{"formula": "Al2Hf5C3", "sg": "R-3m, No. 166", "case": "+0.5% biaxial strain in the (0001) plane", "xc": "PBE", "unit-cell edge length a [angstrom]": 3.303, "lattice parameter c [angstrom]": 50.98, "volumetric mass density [g cm⁻³]": 10.16, "mean NN distance [angstrom]": 2.418, "shortest Al–neighbor distance in the first coordination shell [angstrom]": 3.015, "longest Al–neighbour distance in the first coordination sphere [angstrom]": 3.303}
{"formula": "ZnMnS2", "sg": "Cm, No. 8", "case": "+2% biaxial strain in the (010) plane", "xc": "PBEsol", "unit-cell edge length a [angstrom]": 6.618, "b-axis lattice constant [angstrom]": 3.746, "lattice parameter c [angstrom]": 6.803, "volumetric mass density [g cm⁻³]": 3.837, "mean NN distance [angstrom]": 2.324, "shortest Zn–neighbor distance in the first coordination shell [angstrom]": 2.329}
{"formula": "Tm2NdCo9Ga6", "sg": "P6/mmm", "xc": "PBE", "unit-cell edge length a [angstrom]": 8.991, "lattice parameter c [angstrom]": 3.824}
{"formula": "GeSi3C3Sn", "sg": "Cm", "case": "+2.25% biaxial strain in the (001) plane", "xc": "r2SCAN", "unit-cell edge length a [angstrom]": 13.02, "b-axis lattice constant [angstrom]": 3.431, "lattice parameter c [angstrom]": 5.908, "volumetric mass density [g cm⁻³]": 4.458, "mean NN distance [angstrom]": 1.990, "shortest Si–neighbor distance in the first coordination shell [angstrom]": 1.887}